Simulation summary

At the vdW-DF-cx level, triclinic SrFe<sub>2</sub>P<sub>4</sub>O<sub>14</sub> (P-1) (remark: not the ground state) shows a maximum spin magnetic moment on a single atom of 4.092 μ_B. According to PET-OMat-S (machine-learned potential), monoclinic Mn<sub>2</sub>SiWO<sub>7</sub> (Cm) has a cell volume per atom of 13.4 A^3/atom. At the MACE-MPA-0 (machine-learned potential) level, orthorhombic silver sulfide Ag<sub>2</sub>S (Cmcm) (-1.5% biaxial strain parallel to (001), zero out-of-plane strain) (remark: doubtful: it relaxed to a cell whose proportions differ from the given one's by over 8%) shows a strain energy per atom of 3.263 meV/atom and a half-trace of the in-plane stress tensor (compression negative) of -1.584 GPa. At the MEAM (force field) level, CoAl (R-3m) (+0.5% biaxial strain in the (0001) plane) shows a cell volume per atom of 13.3 A^3/atom.